Simulation summary

With DFT (r2SCAN), we obtain for Bi2RuAlO6 (space group Fm-3m) (remark: doubtful) a net magnetization of 0.11 μ_B/atom.